Computed values

| crystal | space group | case | method | work function φ [eV] |
|---|---|---|---|---|
| BaMgIn11 | C2/m | (021) surface, ending in In over In and MgIn3 | DFT-r2SCAN | 3.99 |